First-principles data

Ga6P3Sb2As(100) slab [#5], d_slab = 12.3 Å by DFT (r2SCAN) => calculated E_gap 1.10 eV
SnPbO2 [#129], 2D sheet, 1 ML by PBE0@PBE => calculated E_gap 4.09 eV
quartz (silica) [#154], (0001) surface, d_slab = 9.1 Å by r²SCAN0+D4 => calculated E_gap 6.61 eV; vs measured: bulk SiO2 (quartz, P3121): band gap = 9.0 eV (approximate)
In2SeS [#8], 2D sheet, number of layers: 2 by HSE06@PBE => calculated E_gap 1.87 eV